Simulation summary

We ran AM05 on neutral Y_In (next to 6 Pd) in YPtPdIn intermetallic (P-3m1) (32-atom supercell) and found that its mean density of states in a window of roughly ±0.4 eV centred on EF is 0.509 states/eV per atom.
When SnTe5 (tin telluride) (Cmcm) is calculated with LDA, the mean density of states in a window of roughly ±0.4 eV centred on EF is 0.669 states/eV per atom.
We ran r²SCAN on neutral Pd_Ga in Mg3Y3PdGa2 intermetallic (P31m) (27-atom supercell) and found that its mean density of states in a window of roughly ±0.4 eV centred on EF is 0.699 states/eV per atom.
We ran optB88-vdW on Nb substituting for Ta in TaS2 (R-3m) (1 in 8) and found that its mean density of states in a window of roughly ±0.4 eV centred on EF is 0.471 states/eV per atom.
When Sn_Al (site 4 of 4) in WMoPtAl9 intermetallic (P312) (1 of 27 replaced) is calculated with N12-SX, the mean density of states in a window of roughly ±0.4 eV centred on EF is 0.315 states/eV per atom.
When Fe5Ni3 intermetallic (R3m) is calculated with r²SCAN, the mean density of states in a window of roughly ±0.4 eV centred on EF is 0.849 states/eV per atom, the spin polarization near EF is -68.15 % and the largest local spin magnetic moment μ_spin is 2.944 Bohr magnetons.
We ran SCAN+rVV10 on HfZr4BN4 (Cm) and found that its mean density of states in a window of roughly ±0.4 eV centred on EF is 0.260 states/eV per atom.
When CoPtNi3Al3 intermetallic (Pm) is calculated with optB88-vdW, the mean density of states in a window of roughly ±0.4 eV centred on EF is 0.607 states/eV per atom.